Calculated properties

Formula	Symmetry	Case	Theory	Result
Ta₆C₂N	P312	point defect Se_C (site 1 of 2), 1/6 substitution	PBEsol	substitution energy 4.16 eV
MnP-type WP (100)	-	8.5 Å thick	PBE	surface energy 2.24 J/m²